| crystal | symmetry | system | method | remark | result | experiment |
|---|---|---|---|---|---|---|
| Na3As-type Rb3As | P63/mmc | (0001) surface, 21.8 Å film | DFT (LDA) | doubtful: it includes the strain energy of another functional's geometry | surface energy σ 0.2 J m-2 | - |
| SnGeO<sub>4</sub> | No. 65 | (100) surface plane, 13.1-Å-thick slab | DFT-PBE | - | CBM depth below vacuum 7.3 eV | - |
| Nb<sub>2</sub>WTaMo | No. 38 | - | DFT-PBE | - | formation enthalpy -0.1 eV per atom | - |
| MnVO<sub>4</sub> | No. 31 | - | DFT-PBE | - | cell parameter a 2.865 Å; unit-cell parameter b 9.338 Å; c-axis length 4.769 Å; ρ<sub>calc</sub> 4.421 g/cm^3; average nearest-neighbour interatomic distance 1.895 Å; shortest interatomic distance 1.880 Å | - |
| lutetium trifluoride | No. 164 | (11-20) surface plane, 7.7-Å-thick slab | PET-MAD-S 1.6 (machine-learned potential) | - | surface energy σ 0.6 J m-2 | - |
| GaInAsSb | No. 25 | substitutional Ge impurity at the Ga site (Ge<sub>Ga</sub>), 12.5% Ge doping | DFT-PBE | - | cell parameter a 4.366 Å; unit-cell parameter b 4.413 Å; c-axis length 6.248 Å; mean dopant-site bond length (CN = 4) 2.642 Å; lattice volume change on a per-atom basis 0.772 % | - |
| HfWO4 | - | (010) film, about 10 Å thick ({110} on the underlying tetragonal axes) | DFT-PBEsol | - | cell parameter a 3.023 Å; unit-cell parameter b 6.766 Å; average nearest-neighbour interatomic distance 1.983 Å; thickness between the outermost atoms 9.477 Å | - |
| Al<sub>2</sub>NP | No. 156 | - | hybrid DFT (HSE06) | - | calculated max. energy gap near E<sub>F</sub> 0.284 eV; calculated energy gap between occupied and unoccupied states 0.284 eV | - |
| silver(I) selenide | No. 63 | - | DFT (LDA) | - | cell parameter a 4.503 Å; unit-cell parameter b 7.796 Å; c-axis length 7.101 Å; ρ<sub>calc</sub> 7.852 g/cm^3; average nearest-neighbour interatomic distance 2.516 Å; shortest interatomic distance 2.482 Å | Ag2Se (P212121): density 8 g/cm³ |
| InGa2PAs2 | P3m1 | (11-20) surface, 6.1 Å film | DFT-PBEsol | - | average nearest-neighbour interatomic distance 2.426 Å; film thickness (nucleus to nucleus) 4.881 Å; shortest interatomic distance 2.323 Å | - |
| SnSiO<sub>4</sub> | No. 65 | neutral O vacancy (V<sub>O</sub>) (3-fold site), cell size N<sub>atoms</sub> = 24 | hybrid DFT (HSE06) | - | calculated max. energy gap near E<sub>F</sub> 3.276 eV; calculated energy gap between occupied and unoccupied states 3.276 eV | - |
| V2RhCoGe2 | Pmn21 | (100) surface, 3.7 Å film | DFT-PBEsol | - | average nearest-neighbour interatomic distance 2.334 Å; film thickness (nucleus to nucleus) 2.864 Å; shortest interatomic distance 2.166 Å | - |
| In<sub>5</sub>GaAsSb<sub>5</sub> | No. 8 | - | DFT-PBE | - | ΔE<sub>mix</sub> vs. Cm Ga<sub>6</sub>AsSb<sub>5</sub> and Cm In<sub>6</sub>AsSb<sub>5</sub> 17.05 meV per atom | - |
| TaW<sub>6</sub> | No. 12 | - | EAM (force field) | - | min. optical phonon freq. at Γ (imag. as negative) 111.5 cm-1 | - |
| BaSr<sub>3</sub>Cu<sub>2</sub>O<sub>6</sub> | No. 5 | - | MACE-MPA-0 (machine-learned potential) | - | bulk modulus 93 GPa | - |
| Ac | - | (110) film, about 10 Å thick | DFT (r2SCAN) | - | work function Φ 2.7 eV | - |